First-principles data

SrRhSi2 in P21/m by r2SCAN -> elastic constant (C11) 205 GPa, elastic constant (C12) 72.8 GPa, elastic constant (C13) 47.0 GPa, elastic constant (C22) 162 GPa, elastic constant (C23) 70.0 GPa, elastic constant (C33) 172 GPa